First-principles data

At the PET-OMat-S (machine-learned potential) level, Y2Nb16C9 [C2/m] (middle pair) shows an interaction energy of the pair (negative for attraction) of -0.193 eV.

At the HSE06 level, Ba6Au3Cu9Zn2As10 [P2] (far pair) (remark: doubtful: it includes the strain energy of another functional's geometry) shows an interaction energy of the pair (negative for attraction) of 0.439 eV.

At the PET-MAD-S 1.6+D3(BJ) (machine-learned potential) level, As14In2Te19 [P1] (middle dopant–dopant configuration) shows an interaction energy of the pair (negative for attraction) of -0.287 eV.

According to OFR2, BiHf9Si5 [Amm2] (middle dopant–dopant configuration) (remark: doubtful: it includes the strain energy of another functional's geometry) has an interaction energy of the pair (negative for attraction) of -0.314 eV.

At the OFR2 level, Ti5NbNi6Ag3 [Cm] (far pair) (remark: doubtful: it includes the strain energy of another functional's geometry) shows an interaction energy of the pair (negative for attraction) of -0.003 eV.

At the HSE06 level, MoTa12W5 [Cm] (middle dopant–dopant configuration) (remark: doubtful: it includes the strain energy of another functional's geometry) shows an interaction energy of the pair (negative for attraction) of -0.007 eV.

At the PBEsol level, C7Hf8NZr2 [P1] (small pair separation) (remark: doubtful) shows an interaction energy of the pair (negative for attraction) of 0.049 eV.

At the HSE06 level, AlPd11Sn4 [Amm2] (small pair separation) (remark: doubtful: it includes the strain energy of another functional's geometry) shows an interaction energy of the pair (negative for attraction) of 0.690 eV.

According to TM, Al4AsGa12N13P2 [P3m1] (middle dopant–dopant configuration) (remark: doubtful: it includes the strain energy of another functional's geometry) has an interaction energy of the pair (negative for attraction) of -1.717 eV.

According to r²SCAN+D3(BJ)-ATM, AlN5PSc2Y3 [P1] (far configuration) has an interaction energy of the pair (negative for attraction) of 0.377 eV.

According to r²SCAN+D4, Ag3Rb3SbSe8 [P1] (middle dopant–dopant configuration) (remark: doubtful: the reference from which the result counts may be unsound) has an interaction energy of the pair (negative for attraction) of 0.209 eV.

According to EAM (force field), Co7FeTi8 [I4/mmm] (small pair separation) has an interaction energy of the pair (negative for attraction) of 0.018 eV.